{"compound": "ordered Zn0.5Cd0.5Pb2O3", "space_group": "Cm", "method": "HSE06@PBE", "calculated band-gap energy [eV]": 2.62}
{"compound": "diamond cubic Si", "space_group": "Fd-3m", "method": "HSE06", "calculated band-gap energy [eV]": 1.18, "measured": "band gap = 1.11 eV (cubic)"}